DFT results

Within DFT-LDA, MoTa$_3$(100) surface (space group Pmma, orthorhombic) (9.2 Å film) (remark: doubtful: it includes the strain energy of another functional's geometry) is found to have a surface formation energy of 2.79 J m-2.

Cu$_3$CoSc$_4$(110) surface (space group P4/mmm, tetragonal) (6.7 Å film) was studied in DFT (PBEsol), where its surface formation energy equals 1.50 J m-2.